Computed values

| crystal | symmetry | case | method | result |
|---|---|---|---|---|
| Br4LiY | #10 | -1% [010] uniaxial strain | HSE06+BSE | binding energy of the lowest zero-momentum exciton 0.806 eV; refractive index at 589 nm including excitonic effects 2.026 |
| LiO4Tc | #63 | with the lattice vectors of LiMnO4 | HSE06+BSE | binding energy of the lowest zero-momentum exciton 2.319 eV; lowest dipole-allowed exciton energy 3.659 eV; strong-absorption onset (α = 10 μm⁻¹) 3.561 eV |
| BaFeO6Sb | #149 | - | HSE06+BSE | binding energy of the lowest zero-momentum exciton 1.051 eV; lowest dipole-allowed exciton energy 1.907 eV |
| C6H7IO3 | #1 | - | HSE06+BSE | binding energy of the lowest zero-momentum exciton 2.068 eV; lowest dipole-allowed exciton energy 3.961 eV; refractive index at 589 nm including excitonic effects 1.770 |